First-principles data

Crystal	System	Theory	Remark	Result
Rh(C2H4)2(acac) adsorbed on Rh(111) precovered with 7.6 CO per nm²	1.57 nm² cell, acac: acetylacetonate	optB88-vdW//rev-vdW-DF2	the same calculation in rev-vdW-DF2 missed its lab check on clean surfaces	adsorption energy (negative if bound) -1.86 eV
HCOOH adsorbed on Ru(10-15) precovered with 1.8 acac per nm²	1.69 nm² cell, acac: acetylacetonate	RPBE//rev-vdW-DF2	the same calculation in rev-vdW-DF2 missed its lab check on clean surfaces	adsorption energy (negative if bound) -0.31 eV
Al(Me-amd)(C2H5)2 adsorbed on Al-terminated NiAl(100)	Me-amd: N,N'-dimethylacetamidinate	RPBE//rev-vdW-DF2	the same calculation in rev-vdW-DF2 missed its lab check; a bond is so stretched that an adsorbate may be little more than its pieces	adsorption energy (negative if bound) -1.00 eV; formation energy (against Al(s), CH4(g), NH3(g) and H2(g)) 6.56 eV
Al(dmap)(CH3)2 adsorbed on Al/Cu-terminated η2-CuAl(001) (axes b < c < a)	dmap: 1-dimethylamino-2-propoxide	r2SCAN+rVV10//rev-vdW-DF2	the same calculation in rev-vdW-DF2 missed its lab check	adsorption energy (negative if bound) -2.15 eV; formation energy (against Al(s), CH4(g), H2O(g), NH3(g) and H2(g)) 2.63 eV
CH3 adsorbed on Si-terminated NiSi2(111) precovered with 5.2 CH3 per nm²	supercell area of 1.15 nm²	RPBE//rev-vdW-DF2	the same calculation in rev-vdW-DF2 missed its lab check on clean surfaces	adsorption energy (negative if bound) -1.82 eV; change in adsorption energy from the clean surface (positive if weaker) 0.47 eV
AlH(CH3)2 adsorbed on Al-terminated Al3Ta(110) precovered with 3.6 N(CH3)2 per nm²	1.4 nm² cell	optB88-vdW//rev-vdW-DF2	the same calculation in rev-vdW-DF2 missed its lab check on clean surfaces	adsorption energy (negative if bound) -1.02 eV; change in adsorption energy from the clean surface (positive if weaker) 0.63 eV
RhF6 adsorbed on Si-terminated MnP-type RhSi(011) (axes b < a < c) precovered with 3.8 N(CH3)2 per nm²	supercell area of 1.58 nm²	rev-vdW-DF2	this method missed its lab check on clean surfaces; the layer rearranges into a higher form than its reference, and a lower one may exist	adsorption energy (negative if bound) -6.76 eV
atomic Cl adsorbed on Ru/Si-terminated CsCl-type RuSi(110) precovered with 6.2 CO per nm²	supercell area of 0.97 nm²	RPBE//rev-vdW-DF2	the same calculation in rev-vdW-DF2 missed its lab check on clean surfaces; the surface itself rearranges	adsorption energy (negative if bound) -2.47 eV; change in adsorption energy from the clean surface (positive if weaker) 0.05 eV
CH3 adsorbed on the Al/Sc-terminated (111) surface of Al3Sc at an acetylacetonate precoverage of 2.5 nm⁻²	2.03 nm² cell, acac: acetylacetonate	RPBE//rev-vdW-DF2	the same calculation in rev-vdW-DF2 missed its lab check on clean surfaces	adsorption energy (negative if bound) -1.32 eV
SiH4 adsorbed on Si-terminated tetragonal MoSi2(112) precovered with 4.8 Cl per nm²	1.24 nm² cell	rev-vdW-DF2	this method missed its lab check on clean surfaces	adsorption energy (negative if bound) -0.21 eV; change in adsorption energy from the clean surface (positive if weaker) 0.01 eV
CH3 adsorbed on Ir(211) precovered with 1.6 acac per nm²	1.82 nm² cell, acac: acetylacetonate	optB88-vdW//rev-vdW-DF2	the same calculation in rev-vdW-DF2 missed its lab check on clean surfaces; the layer has a lower arrangement that the search missed; the search may have missed a lower arrangement of the layer	adsorption energy (negative if bound) -2.53 eV
Al(CH3)3 adsorbed on Mo(110) precovered with 2.9 (CH3)3CN per nm²	1.75 nm² cell	optB88-vdW//rev-vdW-DF2	the same calculation in rev-vdW-DF2 missed its lab check on clean surfaces; an adsorbed state may be short-lived	adsorption energy (negative if bound) -0.63 eV
AlEt3 adsorbed on bare monoclinic HfO2(001)	coverage 0.95 per nm², intact	rev-vdW-DF2//r2SCAN+rVV10	not checked against measurements; counts from the monomer, though the vapour can be largely dimers; the surface is metastable, as it has a lower form; at best metastable, as a reacted form is lower in r2SCAN+rVV10	adsorption energy (negative if bound) -2.21 eV
CoCp2 adsorbed on GaN(0001), with NH2 on three in four of the top Ga atoms and NH3 on the rest	non-dissociative adsorption, θ = 0.95 nm⁻²	rev-vdW-DF2//r2SCAN+rVV10	not checked against measurements; the slab has an unscreened polarization field	adsorption energy (negative if bound) -0.43 eV
SiHCl3 adsorbed on bare AlN(10-10)	coverage 1.08 per nm², intact	HSE06-D3//r2SCAN+rVV10	not checked against measurements; partly dissociated, with a bond stretched by over 18%; at best metastable, as a reacted form is lower in r2SCAN+rVV10	adsorption energy (negative if bound) -3.35 eV
WCl5 on an initially clean (110) surface of GaAs	non-dissociative adsorption, θ = 0.74 nm⁻²	RPBE-D3//r2SCAN+rVV10	the same calculation in r2SCAN+rVV10 missed its lab check	adsorption energy (negative if bound) -1.65 eV
Si2Cl6 on IrSi(011) (axes b < a < c), Si termination, precovered with 19.1 Ir per nm²	supercell area of 1.57 nm²	optB88-vdW//rev-vdW-DF2	the same calculation in rev-vdW-DF2 missed its lab check on clean surfaces; the surface itself rearranges	adsorption energy (negative if bound) -0.90 eV
Ru(C6H6)(chd) adsorbed on Al/Ru-terminated RuAl(110)	chd: 1,3-cyclohexadiene	RPBE//rev-vdW-DF2	the same calculation in rev-vdW-DF2 missed its lab check	adsorption energy (negative if bound) 0.39 eV; formation energy (against Ru(s), CH4(g) and H2(g)) 15.72 eV
HCOOH on Ge(100)(2×1) with a single OH and a single H on each dimer, the OH groups aligned on one side of the row	non-dissociative adsorption, θ = 0.78 nm⁻²	RPBE-D3//r2SCAN+rVV10	not checked against measurements	adsorption energy (negative if bound) -0.70 eV
adsorbed CO2 on a bare β-Si3N4 (0001) surface	non-dissociative adsorption, θ = 0.67 nm⁻²	ωB97M-V//r2SCAN+rVV10	not checked against measurements; the surface is metastable, as it has a lower form	adsorption energy (negative if bound) -3.71 eV
O2 on the fluorinated (0001) surface of wurtzite ZnO, bridging F density 5.6 nm⁻²	non-dissociative adsorption, θ = 0.92 nm⁻²	r2SCAN+rVV10	not checked against measurements; the slab has an unscreened polarization field	adsorption energy (negative if bound) -0.27 eV
HCN adsorbate on the silicon-terminated (10-12) face of TaSi2 already covered by 7.9 additional silicon atoms per square nanometer	supercell area of 1.53 nm²	RPBE//rev-vdW-DF2	the same calculation in rev-vdW-DF2 missed its lab check on clean surfaces	adsorption energy (negative if bound) -0.77 eV; change in adsorption energy from the clean surface (positive if weaker) 0.48 eV
Al(C2H5)3* on Al/Rh-terminated RhAl(110) with Rh* preadsorbed at 15.8 nm⁻²	supercell area of 1.01 nm²	rev-vdW-DF2	this method missed its lab check on clean surfaces; an adsorbed state may be short-lived; it may split as it lands	adsorption energy (negative if bound) -3.09 eV; change in adsorption energy from the clean surface (positive if weaker) -1.35 eV
SiH2Cl2 adsorbate on the silicon-terminated (110) face of Mo3Si already covered by 8.9 additional silicon atoms per square nanometer	supercell area of 1.35 nm²	r2SCAN+rVV10//rev-vdW-DF2	the same calculation in rev-vdW-DF2 missed its lab check on clean surfaces	adsorption energy (negative if bound) -0.44 eV
SiH3CH3 adsorbate on tetragonal WSi2(112) (Si termination) precovered with N(CH3)2 at 4.0 nm⁻²	supercell area of 1.24 nm²	RPBE//rev-vdW-DF2	the same calculation in rev-vdW-DF2 missed its lab check on clean surfaces	adsorption energy (negative if bound) 0.20 eV; change in adsorption energy from the clean surface (positive if weaker) 0.05 eV
NbBr5/Si-terminated NbSi2(10-12) with an Nb precoverage of 16.9 nm⁻²	supercell area of 1.53 nm²	RPBE//rev-vdW-DF2	the same calculation in rev-vdW-DF2 missed its lab check on clean surfaces; the surface itself rearranges; a bond is so stretched that an adsorbate may be little more than its pieces; the layer rearranges into a lower form than its reference; an adsorbed state may be short-lived; it may split as it lands; the layer is metastable	adsorption energy (negative if bound) -5.12 eV
adsorbed F2 on an unsupported WS2 monolayer	non-dissociative adsorption, θ = 0.72 nm⁻²	r2SCAN+rVV10	not checked against measurements; at best metastable, as a reacted form is lower in r2SCAN+rVV10	adsorption energy (negative if bound) -0.12 eV
MeCpPtMe3/Ni(111) (clean surface)	non-dissociative adsorption, θ = 1.20 nm⁻²	r2SCAN+rVV10	this method missed its lab check; partly dissociated, with a bond stretched by over 18%	adsorption energy (negative if bound) -1.96 eV
Co(tmeda)Cl2 adsorbed on Co/Si-terminated CoSi2(110)	tmeda: tetramethylethylenediamine	rev-vdW-DF2	this method missed its lab check; some starts fell apart, so it may be short-lived	adsorption energy (negative if bound) -2.45 eV; formation energy (against Co(s), CH4(g), NH3(g), HCl(g) and H2(g)) 2.70 eV
MoO2Cl2 adsorbate on the clean (111) surface of gold	non-dissociative adsorption, θ = 0.86 nm⁻²	vdW-DF2	the same calculation in r2SCAN+rVV10 missed its lab check; the real surface's reconstruction is left out	adsorption energy (negative if bound) -0.43 eV
nitrogen adatom on bare amorphous Al2O3	θ = 0.90 nm⁻²	ωB97M-V//r2SCAN+rVV10	not checked against measurements; one small patch, and a learned potential made the glass	adsorption energy (negative if bound) -1.10 eV; adsorption energy (against half a free N2 molecule) 3.91 eV
HCOOH adsorbed on bare Pd(111)	coverage 0.95 per nm², intact	rev-vdW-DF2	the same calculation in r2SCAN+rVV10 missed its lab check	adsorption energy (negative if bound) -0.63 eV